Computed values

Formula & Space group & Case & Method & Remark & Surface energy [J/m2] \\
\hline
ZrSiS & P4/nmm & (100) surface, 12.4 Å film & PET-OMAD-S (machine-learned potential) & - & 1.73 \\
tetragonal SrAg2AlSb & #107 & (100) facet, 8.9 Å film & DFT-PBE & doubtful: it includes the strain energy of another functional's geometry & 0.85 \\
L12 Pd3Fe & - & (111) facet, 11.0 Å film & DFT-PBEsol & - & 1.79 \\
cubic SnSTe & #216 & (001) facet, 5.6 Å film & DFT-PBE & - & 0.15 \\